Simulation summary

Within r2SCAN+rVV10, the reaction O-H* + Ti(NMe2)4 → O-Ti(NMe2)3* + HNMe2 (first ligand exchange) on AlN(10$\bar{1}$0) with adsorbed OH (one per top Al) and H (one per top N) (0.93 nm² simulation cell) (remark: other bonds change too) is found to have a product-state bond length of the newly formed Ti–O bond of 1.80 Å.

Within r2SCAN+rVV10, the reaction O-H* + Ti(OEt)4 → O-Ti(OEt)3* + EtOH (first ligand exchange) on α-cristobalite SiO2(101) with 4.9 single silanols per nm² (1.63 nm² cell) is found to have a product bond length r(Ti–O) for the newly formed bond of 1.83 Å.